Simulation summary

* reaction Rh(EtCp)(cod)* → Rh(cyclo[CH2CH2CHCHCH2CHCHCH])(EtCp)* + H* on Rh(211) precovered with 1.1 (EtCp) per nm², 1.78 nm² cell, cod: 1,5-cyclooctadiene: harmonic transition-state theory on rev-vdW-DF2 (remark: this method missed its lab check on clean surfaces' barriers; an adsorbate's ring lies on the surface, and has nearly left its metal; may be too fast, as any rise to the separated fragments isn't counted) log10(k_f/s⁻¹) at 200 °C 6.0, log10(k_f/s⁻¹) at 300 °C 7.2, log10(k_f/s⁻¹) at 400 °C 8.0
* decomposition of *Ru(PF3)5 to *Ru(PF3)4 and *PF3 on NH-modified Ru(0001) (NH coverage 5.7 nm⁻²), surface cell area 1.59 nm²: harmonic transition-state theory on r²SCAN+rVV10//rev-vdW-DF2 (remark: the same calculation in rev-vdW-DF2 missed its lab check on clean surfaces' barriers; only an estimate, as no saddle converged; may be too fast, as any rise to the separated fragments isn't counted) log10(k_f/s⁻¹) at 200 °C 0.8, log10(k_f/s⁻¹) at 300 °C 3.1, log10(k_f/s⁻¹) at 400 °C 4.7, log₁₀ of the reaction probability per gas-surface collision at 300 °C, without blocking by the layer -8.0
* surface reaction SiH(CH3)3* → Si(CH3)3* + H* over Ir(111) in the presence of 3.1 adsorbed acac groups per nm², 1.61 nm² cell, acac: acetylacetonate: harmonic transition-state theory on r²SCAN+rVV10//rev-vdW-DF2 (remark: the same calculation in rev-vdW-DF2 missed its lab check on clean surfaces' barriers; the layer has a lower arrangement that the search missed; the barrier may be too high, as the path starts above the reactants' lowest state; the layer rearranges into a higher form than its reference, and a lower one may exist; the search may have missed a lower arrangement of the layer; may be too fast, as any rise to the separated fragments isn't counted) log10(k_f/s⁻¹) at 200 °C 1.5, log10(k_f/s⁻¹) at 300 °C 2.9, log10(k_f/s⁻¹) at 400 °C 3.9, log₁₀ of the reaction probability per gas-surface collision at 300 °C, without blocking by the layer -9.9
* the reaction Ni(CH2CHCH2)* → Ni* + CH2CHCH2* on Ni/Si-terminated NiSi(010) (axes b < a < c): harmonic transition-state theory on r²SCAN+rVV10//rev-vdW-DF2 (remark: the same calculation in rev-vdW-DF2 missed its lab check on barriers; only an estimate, as no saddle converged) log10(k_f/s⁻¹) at 200 °C 4.0, log10(k_f/s⁻¹) at 300 °C 5.6, log10(k_f/s⁻¹) at 400 °C 6.8, log10 of the reverse rate constant in s⁻¹ at 300 °C, per site at unit coverages 5.0
* SiICH2CHCH2(a) → SiCH2CHCH2(a) + I(a) on CoSi2(110)-Co/Si: harmonic transition-state theory on r²SCAN+rVV10//rev-vdW-DF2 (remark: the same calculation in rev-vdW-DF2 missed its lab check on barriers; the surface itself rearranges) log10(k_f/s⁻¹) at 200 °C 8.1, log10(k_f/s⁻¹) at 300 °C 8.8, log10(k_f/s⁻¹) at 400 °C 9.4
* the reaction MoCp2Cl2* → MoCpCl2* + (Cp)* on Mo(110) precovered with 5.7 CH3 per nm², 1.75 nm² cell: harmonic transition-state theory on RPBE//rev-vdW-DF2 (remark: an adsorbed state may be short-lived; no saddle, and the path may rise further; may be too fast, as any rise to the separated fragments isn't counted; the reactant is unbound in this method, so this means little) log10(k_f/s⁻¹) at 200 °C 11.2, log10(k_f/s⁻¹) at 300 °C 11.6, log10(k_f/s⁻¹) at 400 °C 11.9
* CH3O(a) → HCHO(a) + H(a) on HfN(100)-Hf/N: harmonic transition-state theory on r²SCAN+rVV10//rev-vdW-DF2 (remark: the same calculation in rev-vdW-DF2 missed its lab check on barriers) log10(k_f/s⁻¹) at 200 °C -1.8, log10(k_f/s⁻¹) at 300 °C 0.6, log10(k_f/s⁻¹) at 400 °C 2.3, log10 of the reverse rate constant in s⁻¹ at 300 °C, per site at unit coverages 1.2
* the reaction cyclo[C(CC)CCHCHCH]* → CCHCHCHCCC* on Al/Ru-terminated RuAl(110): harmonic transition-state theory on RPBE//rev-vdW-DF2 log10(k_f/s⁻¹) at 200 °C 3.4, log10(k_f/s⁻¹) at 300 °C 5.3, log10(k_f/s⁻¹) at 400 °C 6.6, log₁₀ of the backward rate constant k_b (s⁻¹) at 300 °C 3.2
* CH4(ads) → CH3(ads) + H(ads) on tetragonal MoSi2(110) (Mo/Si termination): harmonic transition-state theory on optB88-vdW//rev-vdW-DF2 (remark: the same calculation in rev-vdW-DF2 missed its lab check on barriers) log10(k_f/s⁻¹) at 200 °C 2.6, log10(k_f/s⁻¹) at 300 °C 4.2, log10(k_f/s⁻¹) at 400 °C 5.4, log10 of the reverse rate constant in s⁻¹ at 300 °C, per site at unit coverages 8.7, log10 of the reaction probability per incident gas molecule at 300 °C -7.3
* reaction Cu(acac)2* + H* → Cu(acac)* + Hacac* on Al/Cu-terminated η2-CuAl(001) (axes b < c < a), Hacac: acetylacetone (enol), acac: acetylacetonate: harmonic transition-state theory on rev-vdW-DF2 (remark: this method missed its lab check on barriers; the path's real top is probably higher; only an estimate, as no saddle converged) common logarithm of the rate constant of the forward reaction in s⁻¹ per site, at 200 °C and unit coverages -3.3, common logarithm of the rate constant of the forward reaction in s⁻¹ per site, at 300 °C and unit coverages -0.6, common logarithm of the rate constant of the forward reaction in s⁻¹ per site, at 400 °C and unit coverages 1.4, log10 of the reverse rate constant in s⁻¹ at 300 °C, per site at unit coverages -4.0
* decomposition of MoF5* to MoF4* + F* over silicon-terminated Mo3Si(110) with preadsorbed chlorine (7.4 atoms/nm²), surface cell area 1.35 nm²: harmonic transition-state theory on rev-vdW-DF2 (remark: this method missed its lab check on clean surfaces' barriers; the layer rearranges into a higher form than its reference, and a lower one may exist; it may split as it lands; the saddle has no imaginary mode on a rigid slab; may be too fast, as any rise to the separated fragments isn't counted) log10(k_f/s⁻¹) at 200 °C 7.3, log10(k_f/s⁻¹) at 300 °C 8.3, log10(k_f/s⁻¹) at 400 °C 9.1
* the reaction SiHI* → SiI* + H* on Si/Ti-terminated Ti5Si3(0001): harmonic transition-state theory on RPBE//rev-vdW-DF2 (remark: the program warned about an electronic state) log10(k_f/s⁻¹) at 200 °C 3.3, log10(k_f/s⁻¹) at 300 °C 5.0, log10(k_f/s⁻¹) at 400 °C 6.3, log10 of the reverse rate constant in s⁻¹ at 300 °C, per site at unit coverages 0.2